According to DFT-HSE06, Zr₂CoSi(010) surface (space group Pmc2₁) (t_film = 10.6 Å) (remark: doubtful: it includes the strain energy of another functional's geometry) has a surface energy of 2.08 J/m².